Simulation summary

the praseodymium rhodium iridium boride PrRh2IrB2 [#191] was studied in r2SCAN+rVV10, where its charge-current spin polarization Pj (majority spin positive) equals 0.0 %, its RMS Fermi velocity vF,rms equals 5.10 10⁵ m/s, its minimum directional plasma frequency equals 2.97 eV, its resistivity scaling figure of merit ρ0 × λ equals 12.3 10⁻¹⁶ Ω m², its resistivity × electron MFP, best axis equals 5.9 10⁻¹⁶ Ω m² and its ρ × λ (worst-case axis) equals 26.8 10⁻¹⁶ Ω m². Within r²SCAN, the Ba-Sn compound Ba5Sn3 [#140] is found to have a charge-current spin polarization Pj (majority spin positive) of 0.0 %, a minimum directional plasma frequency of 0.53 eV, a plasma frequency maximized over polarization directions of 0.91 eV, a resistivity scaling figure of merit ρ0 × λ of 191.2 10⁻¹⁶ Ω m², a resistivity × electron MFP, best axis of 152.1 10⁻¹⁶ Ω m² and a ρ × λ (worst-case axis) of 393.1 10⁻¹⁶ Ω m². Within r2SCAN+rVV10, the Ba-Rh-Ga compound BaRh2Ga2 [#139] is found to have a charge-current spin polarization Pj (majority spin positive) of 0.0 %, an RMS Fermi velocity vF,rms of 4.56 10⁵ m/s, a minimum directional plasma frequency of 2.68 eV, a resistivity scaling figure of merit ρ0 × λ of 32.9 10⁻¹⁶ Ω m², a resistivity × electron MFP, best axis of 28.2 10⁻¹⁶ Ω m² and a ρ × λ (worst-case axis) of 35.8 10⁻¹⁶ Ω m². the calcium ruthenium phosphide CaRu2P2 [#139] was studied in r²SCAN, where its charge-current spin polarization Pj (majority spin positive) equals 0.0 %. Nb3AsSe3 [P63/m] was studied in r²SCAN, where its charge-current spin polarization Pj (majority spin positive) equals 0.0 %, its minimum directional plasma frequency equals 1.37 eV, its plasma frequency maximized over polarization directions equals 2.47 eV, its resistivity scaling figure of merit ρ0 × λ equals 36.3 10⁻¹⁶ Ω m², its resistivity × electron MFP, best axis equals 20.4 10⁻¹⁶ Ω m² and its ρ × λ (worst-case axis) equals 59.4 10⁻¹⁶ Ω m². Y3Rh [Pnma] was studied in r2SCAN+D4, where its charge-current spin polarization Pj (majority spin positive) equals -2 %, its RMS Fermi velocity vF,rms equals 2.06 10⁵ m/s, its minimum directional plasma frequency equals 1.86 eV, its largest intraband plasma frequency equals 2.00 eV, its resistivity scaling figure of merit ρ0 × λ equals 30.4 10⁻¹⁶ Ω m² and its resistivity × electron MFP, best axis equals 28.6 10⁻¹⁶ Ω m². Sc4BI5 [C2/m] was studied in r2SCAN+rVV10, where its charge-current spin polarization Pj (majority spin positive) equals 0.0 %, its RMS Fermi velocity vF,rms equals 2.55 10⁵ m/s, its minimum directional plasma frequency equals 0.36 eV, its resistivity scaling figure of merit ρ0 × λ equals 46.1 10⁻¹⁶ Ω m², its resistivity × electron MFP, best axis equals 18.8 10⁻¹⁶ Ω m² and its ρ × λ (worst-case axis) equals 833.8 10⁻¹⁶ Ω m². the Re-Ga-Al compound ReGa2Al [#136] was studied in r²SCAN, where its charge-current spin polarization Pj (majority spin positive) equals 0.0 %, its minimum directional plasma frequency equals 1.73 eV, its plasma frequency maximized over polarization directions equals 1.87 eV, its resistivity scaling figure of merit ρ0 × λ equals 33.2 10⁻¹⁶ Ω m², its resistivity × electron MFP, best axis equals 33.0 10⁻¹⁶ Ω m² and its ρ × λ (worst-case axis) equals 33.3 10⁻¹⁶ Ω m². Within r2SCAN+rVV10, Ca2Pd8B2H [Cmmm] is found to have a charge-current spin polarization Pj (majority spin positive) of 0.0 %, an RMS Fermi velocity vF,rms of 6.31 10⁵ m/s, a minimum directional plasma frequency of 3.54 eV, a resistivity scaling figure of merit ρ0 × λ of 19.2 10⁻¹⁶ Ω m², a resistivity × electron MFP, best axis of 13.8 10⁻¹⁶ Ω m² and a ρ × λ (worst-case axis) of 24.3 10⁻¹⁶ Ω m². Within r2SCAN+rVV10, Rb2CdIn4As [P4mm] is found to have a charge-current spin polarization Pj (majority spin positive) of 0.0 %, an RMS Fermi velocity vF,rms of 8.09 10⁵ m/s, a minimum directional plasma frequency of 0.52 eV, a resistivity scaling figure of merit ρ0 × λ of 36.3 10⁻¹⁶ Ω m², a resistivity × electron MFP, best axis of 24.6 10⁻¹⁶ Ω m² and a ρ × λ (worst-case axis) of 728.9 10⁻¹⁶ Ω m². Within r²SCAN, the scandium tungsten carbide ScW2C [#139] is found to have a charge-current spin polarization Pj (majority spin positive) of 0.0 %. Within r2SCAN+D4, TaSeS [P63mc] is found to have a charge-current spin polarization Pj (majority spin positive) of 9 %, an RMS Fermi velocity vF,rms of 2.61 10⁵ m/s, a minimum directional plasma frequency of 0.98 eV, a plasma frequency maximized over polarization directions of 2.45 eV, a resistivity scaling figure of merit ρ0 × λ of 33.0 10⁻¹⁶ Ω m² and a resistivity × electron MFP, best axis of 24.2 10⁻¹⁶ Ω m². the Y-Ni-Ga compound Y3Ni3Ga [#63] was studied in r2SCAN+rVV10, where its charge-current spin polarization Pj (majority spin positive) equals 0.0 %, its RMS Fermi velocity vF,rms equals 2.93 10⁵ m/s, its minimum directional plasma frequency equals 2.34 eV, its resistivity scaling figure of merit ρ0 × λ equals 19.0 10⁻¹⁶ Ω m², its resistivity × electron MFP, best axis equals 13.3 10⁻¹⁶ Ω m² and its ρ × λ (worst-case axis) equals 24.5 10⁻¹⁶ Ω m². the molybdenum cobalt phosphide MoCoP [#62] was studied in r²SCAN, where its charge-current spin polarization Pj (majority spin positive) equals 31 %, its minimum directional plasma frequency equals 1.63 eV, its plasma frequency maximized over polarization directions equals 2.75 eV, its resistivity scaling figure of merit ρ0 × λ equals 25.5 10⁻¹⁶ Ω m², its resistivity × electron MFP, best axis equals 17.5 10⁻¹⁶ Ω m² and its ρ × λ (worst-case axis) equals 46.6 10⁻¹⁶ Ω m². Within r2SCAN+rVV10, the molybdenum rhenium telluride MoReTe2 [#6] is found to have a charge-current spin polarization Pj (majority spin positive) of 0.0 %, an RMS Fermi velocity vF,rms of 4.00 10⁵ m/s, a minimum directional plasma frequency of 0.26 eV, a resistivity scaling figure of merit ρ0 × λ of 65.5 10⁻¹⁶ Ω m², a resistivity × electron MFP, best axis of 23.3 10⁻¹⁶ Ω m² and a ρ × λ (worst-case axis) of 828.9 10⁻¹⁶ Ω m². Within r²SCAN, Sc3Ru3SiAs2 [P-62m] is found to have a charge-current spin polarization Pj (majority spin positive) of 0.0 %.